ZrTi2N3 in Immm by MACE-MPA-0 (machine-learned potential) → volume 10.6 A^3/atom
Cd2YBiO4Br2 in Pm by GGA-PBEsol → volume 21.0 A^3/atom